Computed values

At the HSE06 on r2SCAN geometries level, a Ga atom (neighbours O at 1.85, 1.88, 1.98 and 2.16 Å; H at 1.62 Å; nearest metal Ga at 2.83 Å; 1.62 Å from the defect) at an O vacancy holding one H (charge 0; as H on metal; the missing O was bonded to 3 Ga and 1 Zn; nearest metals Ga at 1.6 Å, Ga at 1.9 Å, Ga at 2.0 Å, Zn at 2.6 Å and Ga at 3.5 Å) in a-GaZnO (Ga:Zn = 5:1) (remark: a learned potential made the glass; this form is never the stable one in HSE06) shows a net s spin on the atom (in its PAW sphere) of 0.022 electrons, a net p spin on the atom (in its PAW sphere) of 0.030 electrons and a net d spin on the atom (in its PAW sphere) of 0.005 electrons.
According to r²SCAN, an O atom (neighbours Ga at 1.84 Å (which has 3 O), Ga at 1.88 Å (4 O), Zn at 2.05 Å (4 O); 2.51 Å from the defect) at an O vacancy (charge +1; the missing O was bonded to 1 Ga and 3 Zn; nearest metals Ga at 1.7 Å, Zn at 2.0 Å, Zn at 2.6 Å, Zn at 2.8 Å and Ga at 3.2 Å) in a-GaZnO (Ga:Zn = 1:5) (remark: a learned potential made the glass; this form is never the stable one in HSE06) has a net s spin on the atom (in its PAW sphere) of 0.004 electrons and a net p spin on the atom (in its PAW sphere) of 0.086 electrons.
According to HSE06 on r2SCAN geometries, a Ga atom (neighbours O at 1.87, 1.87 and 1.89 Å; nearest metal In at 2.95 Å; 1.66 Å from the defect) with the most spin in its sphere at an O vacancy holding one H (charge 0; as H on metal; the missing O was bonded to 1 In and 2 Ga; nearest metals Ga at 1.7 Å, In at 1.9 Å, Ga at 2.3 Å, Ga at 3.3 Å and In at 3.4 Å) in a-InGaO (In:Ga = 1:5) (remark: a learned potential made the glass; this form is never the stable one in HSE06) has a net s spin on the atom (in its PAW sphere) of 0.153 electrons, a net p spin on the atom (in its PAW sphere) of 0.109 electrons and a net d spin on the atom (in its PAW sphere) of 0.010 electrons.
At the r²SCAN level, an In atom (neighbours O at 2.09, 2.10, 2.11 and 2.25 Å; nearest metal Ga at 3.24 Å; 2.02 Å from the defect) with the most spin in its sphere at an O vacancy with one H 3.0 Å away (charge 0; as H on metal; the missing O was bonded to 2 In, 1 Ga and 1 Zn; the metals nearest to the vacant site are In at 1.9 Å, In at 2.0 Å, In at 2.6 Å, In at 2.9 Å and In at 3.4 Å) in amorphous oxide with a metal composition of In:Ga:Zn = 2:3:1 (remark: a learned potential made the glass; the structure isn't a minimum in HSE06; this form is never the stable one in HSE06) shows a net s spin on the atom (in its PAW sphere) of 0.063 electrons, a net p spin on the atom (in its PAW sphere) of 0.036 electrons and a net d spin on the atom (in its PAW sphere) of 0.014 electrons.
At the LAK on r2SCAN geometries level, a Zn atom (neighbours O at 1.89 and 1.92 Å; nearest metal Zn at 2.45 Å; 2.24 Å from the defect) with the most spin in its sphere at an O vacancy holding one H (charge 0; as H on metal; the missing O was bonded to 1 In and 2 Zn; nearest metals Zn at 1.5 Å, Zn at 2.2 Å, In at 2.3 Å, Ga at 3.0 Å and Zn at 3.4 Å) in a-InGaZnO4 at a low density of 5.53 g/cm³ (remark: a learned potential made the glass; it may ionize in a larger cell; this form is never the stable one in HSE06) shows a net s spin on the atom (in its PAW sphere) of 0.101 electrons, a net p spin on the atom (in its PAW sphere) of 0.069 electrons and a net d spin on the atom (in its PAW sphere) of -0.001 electrons.
According to r²SCAN, an O atom (neighbours Zn at 2.07 Å (which has 4 O), In at 2.10 Å (3 O), In at 2.13 Å (5 O), In at 2.27 Å (6 O); 4.04 Å from the defect) at an O vacancy holding one H (charge 0; as H on metal; the missing O was bonded to 3 In; nearest metals In at 2.1 Å, In at 2.2 Å, In at 2.8 Å, In at 2.9 Å and In at 3.5 Å) in a-InZnO (In:Zn = 2:1) (remark: a learned potential made the glass; the structure isn't a minimum in HSE06; this form is never the stable one in HSE06) has a net s spin on the atom (in its PAW sphere) of 0.007 electrons and a net p spin on the atom (in its PAW sphere) of 0.094 electrons.